Simulation summary

Crystal  Case  Functional  Remark  Voronoi spin population of the atom [electrons]  s-orbital spin population in the atom's PAW sphere [electrons]  Atomic p spin population ρp (PAW sphere) [electrons]  Atomic d spin population ρd (PAW sphere) [electrons]
diamond-cubic Ge  substitutional copper atom (Cu(Ge)), at the measured lattice, charge -1, spin 1, about C3v symmetry, nucleus: Ge with 1 Cu at 2.35 Å and 3 Ge at 2.44 to 2.46 Å, 2.35 Å from the atom with the most spin, mean of 3 alike  HSE06  the ground state is unsure; probably depends on the cell's size; sensitive to the k-mesh  0.183  0.020  0.096  0.003